tetragonal copper zinc silicon selenide (I-42m) | r²SCAN | crystallographic density D_x: 5.27 g/cm^3 | formation energy with respect to competing phases: 6 meV/atom | cohesive energy per atom: 3.49 eV per atom; vs observed: Cu2ZnSiSe4 (Pmn21): density = 5.25 g/cm³
tetragonal TiNb3Al8 (I4/mmm) | r²SCAN | crystallographic density D_x: 4.71 g/cm^3 | formation energy with respect to competing phases: 6 meV/atom | cohesive energy per atom: 4.85 eV per atom | total DOS at the Fermi energy: 0.22 per eV per atom
hexagonal La3RuPt2In3 (P-62m) | r²SCAN | crystallographic density D_x: 9.70 g/cm^3 | formation energy with respect to competing phases: 15 meV/atom | cohesive energy per atom: 4.95 eV per atom | total DOS at the Fermi energy: 0.82 per eV per atom
IrSbS3 (Pnma) | r²SCAN+rVV10 | crystallographic density D_x: 6.92 g/cm^3 | formation energy with respect to competing phases: 16 meV/atom | cohesive energy per atom: 4.35 eV per atom